Simulation summary

Compound & Symmetry & Case & Theory & Remark & Result \\
\hline
bare Ir(111) surface & - & ordered monolayer of the thiol C11H25NS (R-SH → RS* + ½ H2, R = 11-aminoundecyl), 4.49 molecules/nm², 2 per cell & optB88-vdW on rev-vdW-DF2 geometries & this kind of calculation missed its lab check; such changes were mostly too negative; noisy by about 0.05 eV & change in work function on coating -2.30 eV \\
OH⁻ attack, with N(CH$_3$)$_4$⁺, on the Si-Si bond of Si(OH)-Si in water, at a corner site of a ten-atom Si cluster capped with H that models a Si(111) surface & - & 3 additional explicit water molecules, 1 M preassociated etchant, direct pathway without adduct formation & PBE0-D3(BJ)/SMD//B3LYP-D4 & this method missed its lab check & Gibbs energy of the reactant complex relative to the separated reactants (25 °C) -27.2 kJ/mol; Gibbs energy of the first transition state relative to the separated reactants (Si-O forms, Si-Si breaks and H transfer, 25 °C) 45.1 kJ/mol; Gibbs energy of the intermediate relative to the separated reactants (with the bond broken and a new group on the center, 25 °C) 4.6 kJ/mol; Gibbs energy of the second transition state relative to the separated reactants (H transfer, 25 °C) 14.7 kJ/mol; Gibbs energy of the product complex relative to the separated reactants (25 °C) -68.2 kJ/mol \\
silicon (amorphous, hydrogenated, 10 at.% H, cell formula H$_{12}$Si$_{108}$) & - & reaction Si-H + NH3 → Si-NH2 + H2 of one molecule with one Si-H bond, at one 1.5 Å bond picked as typical, with the attacked Si bonded to H at 1.50, Si at 2.33, Si at 2.35 and Si at 2.48 Å, and the leaving H to 1 Si, before the molecule comes & r2SCAN+rVV10 & a learned potential made the glass & Bader charge of the attacked Si 0.65 e; Bader charge of the leaving H -0.62 e \\
a-In–Ga–Zn–O with cation ratio In:Ga:Zn = 1:3:6 & - & Zn atom (bonded to 4 O at 1.87 to 2.14 Å), defect-free, melt-quenched sample 7 & r²SCAN & such values missed their lab check; a learned potential made the glass & quadrupole coupling C_Q of ⁶⁷Zn -30.1 MHz; field-gradient asymmetry η 0.87 \\
the reaction AlCl* → Al* + Cl* on Rh(100) & - & - & harmonic transition-state theory on RPBE//rev-vdW-DF2 & - & log10 of the forward rate constant in s⁻¹ (200 °C) 1.2; log10 of the forward rate constant in s⁻¹ (300 °C) 3.1; log10 of the forward rate constant in s⁻¹ (400 °C) 4.5; log10 of the backward rate constant in s⁻¹ (300 °C, per site at unit coverages) 8.9; log10 of the reaction probability per collision from the gas (300 °C) 0.0 \\
(0001) face of beta-Si$_3$N$_4$ carrying 6.0 NH$_2$ sites and 6.0 NH sites per nm² & - & band of the Si-N stretch of NH2 bonded to Si (mixed with the motion of the slab's own bonds; 6 modes per cell) at the reacting site before the step N-H* + HfBr4 → N-HfBr3* + HBr, A$_{cell}$ = 1.5 nm² & r2SCAN+rVV10 & such values missed their lab check in r2SCAN+rVV10 & harmonic wavenumber (intensity-weighted mean) 836 cm-1; harmonic wavenumber with D in place of H 793 cm-1 \\
a-In–Ga–Zn–O with cation ratio In:Ga:Zn = 1:2:1 & - & Zn atom (bonded to 4 O; 3.81 Å from the defect) at interstitial H (charge -1; as H on metal; nearest metals Zn at 1.7 Å, Ga at 1.9 Å, Zn at 2.4 Å, Ga at 2.5 Å and In at 3.4 Å) & HSE06 on r2SCAN geometries & such values missed their lab check; a learned potential made the glass; usually not the lowest form at this charge & quadrupole coupling C_Q of ⁶⁷Zn 34.6 MHz \\
(V_N + H) near the interface of GaN(1$\bar{1}$00) with overlying SiO$_2$ & - & within GaN, 0.5 Å from interface no. 1 & HSE & one site in one model; its depth differs with its charge & net spin moment (charge state +2) 0.00 μB; length of the H atom's shortest bond, to Si (charge state +2) 1.441 Å; intrinsic atomic orbital (IAO) charge of the H atom (charge state +2) -0.21 e \\
Ge dangling bond (backed by three O) with Al in place of the Ge near the interface of GeO2 on Ge(001) & - & 3.6 Å from interface 2 on the amorphous GeO$_2$ side & HSE & one site in one model; shallow levels aren't counted; includes a wider rearrangement of the stack & stable charge across the gap of Ge 0.00 e \\
one additional O atom incorporated in an amorphous TiSi matrix & - & mean over configurations, site fraction ½ on the most stable site, ideal triplet O$_2$ gas reservoir & r²SCAN & not checked against measurements; a site's energy may be too low, if the glass itself settled; a most stable site has a host atom moved to another place, and a lower one may have been missed; a learned potential made the glass & log10 of the gas pressure in bar (25 °C) -127.9; log10 of the gas pressure in bar (100 °C) -100.3; log10 of the gas pressure in bar (400 °C) -51.5 \\
amorphous GaZnO_x (Ga/Zn = 2/1) & - & Ga atom (bonded to 4 O; 2.52 Å from the defect) at an O vacancy (charge +2; the missing O was bonded to 2 Ga and 1 Zn; nearest metals Ga at 2.3 Å, Ga at 2.5 Å, Ga at 2.6 Å, Zn at 3.1 Å and Ga at 3.4 Å) & r²SCAN & such values missed their lab check; a learned potential made the glass & quadrupole coupling C_Q of ⁷¹Ga -11.3 MHz; field-gradient asymmetry η 0.80 \\
wurtzite GaN & - & As on the N site paired with B on the Ga site, charge +2, C1 symmetry, local vibrational mode: the 3rd highest of 8, mostly of atoms other than the defect's B & r²SCAN & may lie within the host's longitudinal optical band & share of the mode's kinetic energy (on an N 1.53 Å from the defect's B) 0.31; share of the mode's kinetic energy (on an N 1.54 Å from the defect's B) 0.30; share of the mode's kinetic energy (on an N 1.55 Å from the defect's B) 0.20; share of the mode's kinetic energy (on the defect's B) 0.08 \\
cubic GaSb & No. 216 & O_Sb at the Sb core of the 90° Shockley partial dislocation, Burgers vector 1/6⟨112⟩, line along ⟨110⟩, glide plane (111), core structure: glide set, with the double-period reconstruction, one defect per 17.3 Å of line & HSE06 on r2SCAN geometries & not checked against measurements; includes the potential of a charged line, which depends on the cell; an electronic state is unsure & transition level above the bulk valence band (-1/-2, at the core) 0.55 eV \\
Ga3AlP4 & P-43m & Ba on Ga's site, an ordered alloy, with the pure elements as reservoirs & rev-vdW-DF2 with HSE06 band edges & not converged with the cell's size; not checked against measurements & formation energy with Fermi level in mid gap 2.16 eV; most stable charge with Fermi level in mid gap -1 e \\
the gas-phase dissociative electron attachment e⁻ + Ti(CH2tBu)Cl3 → TiCl3 + CH2tBu⁻ & - & - & r2SCAN-D4//ωB97X-D3(BJ) & not checked against measurements & thermochemical threshold energy at 0 K 2.24 eV \\
diffusion of subsurface S toward the Ta(110) surface & - & from the preferred subsurface site in the top 2.15 Å to the preferred adsorption site, at 1.6 S atoms per nm² & r2SCAN+rVV10 on rescaled rev-vdW-DF2 geometries & not checked against measurements; a host atom moved far off its site; the saddle leads to a state with a displaced host atom & overall barrier (without zero-point energy) 0.30 eV \\
Mn(SiH3)(CO)4⁻(g) → Mn(CO)4(g) + SiH3⁻(g) & - & - & ωB97M-V//ωB97X-D3(BJ) & not checked against measurements; far from the other functionals; a ground state's spin is unsure & dissociation energy at 0 K 3.56 eV \\
a-In–Ga–Zn–O with cation ratio In:Ga:Zn = 3:1:2 & - & O atom (bonded to 1 In and 3 Zn; 3.90 Å from the defect) at interstitial H (charge -1; as a hydroxyl; nearest metals Ga at 2.3 Å, Zn at 2.6 Å, In at 2.7 Å, Ga at 2.8 Å and In at 2.8 Å) & HSE06 on r2SCAN geometries & such values missed their lab check; a learned potential made the glass; it may ionize in a larger cell; metals trap two of the electrons, and in HSE06 such forms are almost never as stable as charge +1 & quadrupole coupling C_Q of ¹⁷O 1.79 MHz \\
gaseous Ta(SH) & - & name: (sulfanyl)tantalum & binary-encounter-Bethe (BEB) theory on G0W0 levels//ωB97X-D3(BJ) & not checked against measurements; a ground state's spin is unsure & electron-impact ionization rate coefficient (Maxwellian electrons, kT = 2 eV) 1.8e-15 m³/s; electron-impact ionization rate coefficient (Maxwellian electrons, kT = 3 eV) 8.7e-15 m³/s; electron-impact ionization rate coefficient (Maxwellian electrons, kT = 5 eV) 3.6e-14 m³/s; electron-impact ionization rate coefficient (Maxwellian electrons, kT = 10 eV) 1.3e-13 m³/s \\
h-BN & - & Mg on the B site paired with N on the B site, at the measured lattice, charge 0, spin 1/2, about C1 symmetry, nucleus: N with 1 N at 1.41 Å and 2 B at 1.46 to 1.54 Å, 1.41 Å from the atom with the most spin & PBEsol on HSE06 geometries & - & isotropic ¹⁴N hyperfine coupling a -0.92 MHz; axial ¹⁴N hyperfine coupling b (A∥ = a + 2b) 3.88 MHz; quadrupole coupling eQVzz/h of ¹⁴N 5.20 MHz; net spin on the atom (in its Voronoi cell) 0.069 electrons \\
amorphous In-Zn oxide (In:Zn = 5:1) & - & O atom (bonded to 4 In; 3.22 Å from the defect) at interstitial H (charge +1; as a hydroxyl; nearest metals Zn at 2.3 Å, In at 2.4 Å, In at 2.4 Å, In at 2.6 Å and In at 3.7 Å) & LAK on r2SCAN geometries & such values missed their lab check; a learned potential made the glass & quadrupole coupling C_Q of ¹⁷O 1.80 MHz \\
gaseous PCl2(OiPr) & - & name: dichloro(isopropoxy)phosphine & binary-encounter-Bethe (BEB) theory on G0W0 levels//ωB97X-D3(BJ) & not checked against measurements & electron-impact ionization rate coefficient (Maxwellian electrons, kT = 2 eV) 3.4e-16 m³/s; electron-impact ionization rate coefficient (Maxwellian electrons, kT = 3 eV) 3.3e-15 m³/s; electron-impact ionization rate coefficient (Maxwellian electrons, kT = 5 eV) 2.4e-14 m³/s; electron-impact ionization rate coefficient (Maxwellian electrons, kT = 10 eV) 1.3e-13 m³/s \\
cubic W & No. 229 & suspended 0.8 nm diameter [110]-oriented nanowire, 14 atoms per unit cell, T = 300 K, transport along the wire axis & PBEsol + non-self-consistent spin-orbit coupling on rescaled r2SCAN geometries & not checked against measurements; functionals differ widely on its moments & ratio to the bulk's conductivity (at the same constant relaxation time) 0.194 \\
aqueous-phase scission of the hafnium–oxygen bond in Hf(OH)$_3$-OHf(OH)$_3$ (a molecular model for HfO$_2$) by the OH⁻ ion & - & 6 extra explicit H2O, [etchant] = 1 M, hydrolysis pathway & r2SCAN-D4/SMD//B3LYP-D4 & this method missed its lab check; includes the metal's uptake of water; the metal may hold too few waters; forms with a further bridge, which can be much lower, were left out & Gibbs energy of the reactant complex relative to the separated reactants (25 °C) -146.7 kJ/mol; Gibbs energy of the transition state relative to the separated reactants (Hf-O breaks, 25 °C) -100.3 kJ/mol; Gibbs energy of the product complex relative to the separated reactants (25 °C) -129.3 kJ/mol \\